First-principles data

The (110) facet of L10 NiPd (P4/mmm) (5.7 Å thin film) was studied in r2SCAN meta-GGA, where its work function φ equals 4.86 eV.